First-principles data

According to HSE06 on r²SCAN geometries, an O atom (bonded to 2 Ga and 1 Zn; 3.79 Å from the defect) at an O vacancy with one H 2.2 Å away (charge -1; as H on metal; the missing O was bonded to 2 Ga and 1 Zn; the metals nearest to the vacant site are Ga at 1.2 Å, Zn at 1.9 Å, Ga at 2.4 Å, Ga at 2.7 Å and Zn at 3.1 Å) in amorphous ternary oxide containing gallium and zinc in a mole ratio of 2 to 1 (remark: such values missed their lab check; a learned potential made the glass; metals trap two of the electrons) has a C_Q(¹⁷O) of 3.88 MHz.
At the r²SCAN level, an O atom (neighbours Zn at 1.92 Å (which has 4 O), In at 2.04 Å (5 O), In at 2.13 Å (6 O); 3.05 Å from the defect) at an O vacancy holding one H (charge -1; as H on metal; the missing O was bonded to 3 In and 1 Zn; nearest metals In at 1.8 Å, In at 2.3 Å, Zn at 2.7 Å, In at 3.7 Å and In at 3.8 Å) in amorphous ternary oxide containing indium and zinc in a mole ratio of 2 to 1 (remark: such values missed their lab check; a learned potential made the glass; it may ionize in a larger cell; metals trap two of the electrons, and in HSE06 such forms are almost never as stable as charge +1) shows a C_Q(¹⁷O) of 3.53 MHz and an asymmetry parameter of the nuclear quadrupole interaction of 0.61.
At the LAK on r²SCAN geometries level, an O atom (bonded to 3 Ga; 2.86 Å from the defect) at an O vacancy with one H 3.0 Å away (charge -1; as H on metal; the missing O was bonded to 3 Ga; the metals nearest to the vacant site are Ga at 1.5 Å, Ga at 1.8 Å, Ga at 2.3 Å, Ga at 3.2 Å and Ga at 3.5 Å) in amorphous-phase Ga2O3 (remark: such values missed their lab check; a learned potential made the glass; metals trap two of the electrons) shows a C_Q(¹⁷O) of 4.77 MHz.
According to LAK on r²SCAN geometries, an O atom (bonded to 3 In and 1 Ga; 3.05 Å from the defect) at an O vacancy holding one H (charge +1; as H on metal; the missing O was bonded to 2 Ga and 1 Zn; nearest metals Ga at 1.8 Å, Zn at 1.9 Å, Ga at 2.8 Å, Ga at 3.2 Å and In at 3.5 Å) in a-In–Ga–Zn–O with cation ratio In:Ga:Zn = 10:1:1 (remark: such values missed their lab check; a learned potential made the glass) has a C_Q(¹⁷O) of 3.39 MHz.
At the LAK on r²SCAN geometries level, an O atom (bonded to 3 In; to 4 In without the defect; 1.86 Å from the defect) at an O vacancy (charge +2; the missing O was bonded to 4 In; nearest metals In at 2.0 Å, In at 2.3 Å, In at 2.3 Å, In at 2.4 Å and Ga at 3.8 Å) in amorphous In-Ga-Zn oxide (In:Ga:Zn = 2:3:1) (remark: such values missed their lab check; a learned potential made the glass; includes a lasting rearrangement of the glass) shows a C_Q(¹⁷O) of 5.92 MHz.
According to LAK on r²SCAN geometries, an O atom (bonded to 3 Ga; 3.38 Å from the defect) at an O vacancy (charge 0; the missing O was bonded to 4 Ga; nearest metals Ga at 1.5 Å, Ga at 2.0 Å, Ga at 2.3 Å, Ga at 2.4 Å and Ga at 3.3 Å) in amorphous ternary oxide containing indium and gallium in a mole ratio of 1 to 5 (remark: such values missed their lab check; a learned potential made the glass) has a C_Q(¹⁷O) of 4.73 MHz.
According to HSE06 on r²SCAN geometries, an O atom (bonded to 1 In and 2 Ga; 3.40 Å from the defect) at an O vacancy holding two H (charge +2; as one H on metal and a hydroxyl; the missing O was bonded to 3 Ga; nearest metals Ga at 1.9 Å, Ga at 2.0 Å, Ga at 2.4 Å, In at 3.3 Å and Ga at 3.3 Å) in amorphous ternary oxide containing indium and gallium in a mole ratio of 1 to 1 (remark: such values missed their lab check; a learned potential made the glass) has a C_Q(¹⁷O) of 5.51 MHz.
According to HSE06 on r²SCAN geometries, an O atom (bonded to 2 In and 1 Ga at 1.85 to 2.49 Å) in a-In–Ga–Zn–O with cation ratio In:Ga:Zn = 4:1:1 (no defects, quench #7) (remark: such values missed their lab check; a learned potential made the glass) has a C_Q(¹⁷O) of 4.47 MHz.